Calculated properties

| Compound | Symmetry | System | Functional | Result | measured |
|---|---|---|---|---|---|
| cubic BaZrO3 | Pm-3m | started as Pm-3m | DFT (PBEsol) | density 6.285 g/cm³; mean distance to the nearest neighbour 2.264 Å; lattice constant a 4.181 Å; shortest distance from Zr to another atom 2.090 Å | density = 6.24 g/cm³ (cubic perovskite), a = 4.193 Å (cubic perovskite) |
| Sc2Ge2S5 | P-3m1 | - | rev-vdW-DF2 | density 3.534 g/cm³; mean distance to the nearest neighbour 2.597 Å; lattice constant a 3.760 Å; lattice constant c 15.18 Å; mean distance from the S site to its first shell of neighbours 2.654 Å | - |
| Zr₃Co₃Ge₂Si | No. 174 | - | DFT (PBEsol) | density 7.773 g/cm³; mean distance to the nearest neighbour 2.517 Å; lattice constant a 6.314 Å; lattice constant c 3.860 Å; mean distance from the Zr site to its 7 nearest neighbours 2.739 Å | - |
| Cs₂InYBr₆ | No. 225 | - | DFT (PBEsol) | density 3.948 g/cm³; mean distance to the nearest neighbour 3.066 Å; lattice constant a 11.69 Å; mean distance from the In site to its 6 nearest neighbours 3.086 Å | - |
| Ta4Al3Ru | Im-3m | - | DFT (PBEsol) | density 11.73 g/cm³; mean distance to the nearest neighbour 2.751 Å; lattice constant a 6.353 Å; mean distance from the Ta site to its 8 nearest neighbours 2.751 Å | - |
| cubic perovskite CsCdF3 | Pm-3m | +1% uniaxial strain along [110] | DFT (PBEsol) | density 5.598 g/cm³; mean distance to the nearest neighbour 2.418 Å; shortest distance from Cs to its first shell of neighbours 3.146 Å; longest distance from Cs to its first shell of neighbours 3.193 Å; mean transverse strain -0.330 % | unstrained CsCdF3 (perovskite (cubic), Pm-3m): density = 5.639 g/cm³ (298 K, X-ray) |
| W₂Sn₂SeTe₇ | No. 156 | - | rev-vdW-DF2 | density 8.123 g/cm³; mean distance to the nearest neighbour 2.930 Å; lattice constant a 3.516 Å; lattice constant c 30.12 Å; mean distance from the Sn site to its 6 nearest neighbours 3.181 Å | - |
| CaTi₂S₄ | No. 141 | - | DFT (PBEsol) | density 3.322 g/cm³; mean distance to the nearest neighbour 2.449 Å; lattice constant a 8.110 Å; lattice constant c 8.026 Å; shortest distance from Ti to another atom 2.413 Å | - |
| ScRuAl₂O₆ | No. 146 | - | DFT (PBE) | density 4.887 g/cm³; mean distance to the nearest neighbour 1.918 Å; lattice constant a 5.074 Å; lattice constant c 13.53 Å | - |
| AgNbOH₃ | No. 2 | - | DFT (PBE) | density 5.136 g/cm³; mean distance to the nearest neighbour 1.872 Å; lattice constant a 4.885 Å; lattice constant b 5.165 Å; lattice constant c 6.296 Å; mean distance from the Ag site to its 4 nearest neighbours 1.898 Å | - |
| NaScBi₂As₂ | No. 25 | - | DFT (PBE) | density 6.682 g/cm³; mean distance to the nearest neighbour 2.910 Å; lattice constant a 3.858 Å; lattice constant b 4.143 Å; lattice constant c 9.885 Å; mean distance from the As site to its first shell of neighbours 3.217 Å | - |
| TaAs₂ | No. 139 | - | PBE+D3(BJ) | density 11.23 g/cm³; mean distance to the nearest neighbour 2.764 Å; lattice constant a 3.397 Å; lattice constant c 8.473 Å; mean distance from the Ta site to its 8 nearest neighbours 2.770 Å | TaAs2 (NbAs2 type, C2/m): density = 10.34 g/cm³ (X-ray density, X-ray diffraction) |